{"compound": "lithium hexafluoromanganate(IV)", "space_group": "I-42d, no. 122", "method": "r²SCAN", "theoretical density [g cm⁻³]": 1.91, "energy above the convex hull of competing phases [meV atom⁻¹]": 132, "cohesion energy [eV/atom]": 4.13}